Computed values

Q: What does r2SCAN on HSE06 geometries give for C on O's site next to F on O's site in α-Al2O3 [R-3c] (charge +1, spin 1, about C1 symmetry, nucleus: Al with 5 O at 1.82 to 2.09 Å and 1 C at 2.10 Å, 2.1 Å from the atom with the most spin) (remark: the ground state is unsure; the isotropic part lacks core polarization)?
A: The isotropic hyperfine parameter a for ²⁷Al is 28.5 MHz and the axial part b of the aluminum-27 hyperfine interaction (A∥ = A_iso + 2b) is 5.17 MHz.